Simulation summary

[r²SCAN+rVV10] monoclinic Tl4TeBrF in #11: EFG V_zz (Te) = 4.53 ×10²¹ V/m², electric field gradient asymmetry η at the tellurium nucleus = 0.15, EFG V_zz (Br) = -2.91 ×10²¹ V/m², electric field gradient asymmetry η at the bromine nucleus = 0.78, magnitude of the Br quadrupole coupling constant = 21.7 MHz, highest pure quadrupole resonance frequency of bromine = 11.9 MHz
[r2SCAN] orthorhombic MnCoP2 in #31: volume per atom = 12 A^3/atom
[r2SCAN] tetragonal TlCu2Se2 in #139: DOS at E_F = 0.44 per eV per atom
[r2SCAN] TbRe2 in P63/mmc: E_f = -0.2 eV/atom
[r2SCAN] Hf2Ni2Al in Cmmm: magnitude of the Ni quadrupole coupling constant = 26.2 MHz, highest pure quadrupole resonance frequency of nickel = 13.2 MHz, EFG V_zz (Al) = -3.56 ×10²¹ V/m², electric field gradient asymmetry η at the aluminum nucleus = 0.21, magnitude of the Al quadrupole coupling constant = 12.6 MHz, highest pure quadrupole resonance frequency of aluminum = 3.75 MHz
[r²SCAN+U+rVV10] FeOF3 in P-1: bulk elastic modulus = 29 GPa
[r2SCAN] Zr2ON2 in Pnma: mean atoms-in-molecules (AIM) basin volume for Zr = 10.3 Å3, mean atoms-in-molecules (AIM) basin volume for O = 11.6 Å3, mean atoms-in-molecules (AIM) basin volume for N = 12.1 Å3
[r2SCAN] rhombohedral Cs2LiAl3F12 in #166: K/μ = 1.71, longitudinal sound velocity v_L = 5.14 km/s, shear wave velocity = 2.94 km/s, mean sound speed = 3.27 km/s, characteristic Debye temperature Θ = 408 K, theoretical minimum κ_L = 1.1 W/(m·K)
[r2SCAN] trigonal LaTiOsO6 in #149: Néel temperature = 23 K, T_MF = 28 K, Curie–Weiss temperature = -28 K, bandwidth of spin-wave excitations = 4.9 meV, max. magnon speed = 3.8 km/s, minimum spin-wave velocity = 2.4 km/s
[r2SCAN] Zr2PtAl in Amm2: plasma energy ħω_p = 3.67 eV, v_F,rms = 3.25 ×10⁵ m/s, product of resistivity and mean free path = 12.8 ×10⁻¹⁶ Ω m², smallest principal plasma frequency = 2.97 eV, Drude plasma energy (maximum over directions) = 4.49 eV, ρ_0λ along the best axis = 9.23 ×10⁻¹⁶ Ω m²
[r2SCAN] tetragonal PtRuO4 in #109: shear modulus of elasticity = 95.4 GPa, E = 256 GPa, Poisson ratio (ν) = 0.34, theoretical density = 9.31 g/cm^3, bulk modulus = 260 GPa, Ranganathan–Ostoja-Starzewski anisotropy index = 4.9
[r2SCAN] tetragonal LaGa2Ge in #123: magnitude of the Ga quadrupole coupling constant = 23.5 MHz, highest pure quadrupole resonance frequency of gallium = 12.2 MHz, EFG V_zz (Ge) = 14.9 ×10²¹ V/m², electric field gradient asymmetry η at the germanium nucleus = 0.00, magnitude of the Ge quadrupole coupling constant = 70.8 MHz, highest pure quadrupole resonance frequency of germanium = 11.8 MHz
[r2SCAN] monoclinic VMnSi4 in #12: imaginary part of the interband dielectric function at 3 eV = 17, imaginary part of the interband dielectric function at 5 eV = 27
[r2SCAN] SrCu2S2 in I4/mmm: m_h* (ab plane) = 3.2 m0, hole effective mass along c = 1.5 m0
[r2SCAN] Ni5Zn in C2/m: net magnetization = 0.5 μB per atom
[r2SCAN] BaPtIn4 in Pmma: DOS at E_F = 0.28 per eV per atom
[r²SCAN+rVV10] orthorhombic C9H8N2O7 in #43: occupation n_2p per C atom = 2.3, DOS-weighted average of E − E_VBM over occupied C 2p states = -4.91 eV, occupation n_1s per H atom = 0.7, DOS-weighted average of E − E_VBM over occupied H 1s states = -4.62 eV, occupation n_2p per O atom = 4.4, DOS-weighted average of E − E_VBM over occupied O 2p states = -3.63 eV
[r²SCAN+rVV10] monoclinic Rb2TbHoTe4 in #10: volume per atom = 37 A^3/atom
[r2SCAN] SrNb2F11 in Ibam: niobium site moment = 0.24 μB
[r2SCAN] hexagonal AuInS2 in #194: mean atoms-in-molecules (AIM) basin volume for Au = 30.5 Å3, mean atoms-in-molecules (AIM) basin volume for In = 15.2 Å3, mean atoms-in-molecules (AIM) basin volume for S = 24.8 Å3
[r²SCAN shifted to the HSE06 gap with spin–orbit coupling] tetragonal FrNaTe in #129: ordinary index n_o at 589 nm (E ⊥ c) = 2.29, refractive index at 589 nm for light polarized along c = 2.30
[r2SCAN] Y2ScZn3 in P4/mmm: imaginary part of the interband dielectric function at 0.5 eV = 20, imaginary part of the interband dielectric function at 0.75 eV = 7.9, imaginary part of the interband dielectric function at 1 eV = 10, imaginary part of the interband dielectric function at 1.25 eV = 19, imaginary part of the interband dielectric function at 1.5 eV = 20, imaginary part of the interband dielectric function at 2 eV = 18
[r2SCAN] cubic Nb3Ir in #223: imaginary part of the interband dielectric function at 3 eV = 22, imaginary part of the interband dielectric function at 5 eV = 14
[r2SCAN] orthorhombic La2AgIn3 in #25: volume per atom = 28 A^3/atom